First-principles data

Crystal, Symmetry, System, Theory, Mobility of electrons at 600 K by AMSET [cm²/(V s)], Mobility of electrons at 600 K by AMSET along the second-best axis [cm²/(V s)], Share of polar phonons in the pure crystal's scattering of electrons at 600 K [%], Rate at which polar phonons scatter electrons in the pure crystal at 600 K [per ps], Mobility with 10¹⁹ electrons per cm³ at 600 K by AMSET [cm²/(V s)], Conductivity with 10¹⁹ electrons per cm³ at 600 K by AMSET [S/cm]
orthorhombic Mg₂CdTe₃, #44, "temperature: 600, bands: hse06, carriers: electrons, doping: 19", "AMSET without the carriers' screening of phonons (r2SCAN's bands fitted to HSE06's, with spin-orbit coupling)", 94, 91, 96, 98.0, 72, 116
tetragonal ordered MgTe₀.₈S₀.₂, #82, "temperature: 600, bands: hse06, carriers: electrons, doping: 19", "AMSET without the carriers' screening of phonons (r2SCAN's bands fitted to HSE06's, with spin-orbit coupling)", 74, 74, 95, 102.8, 53, 85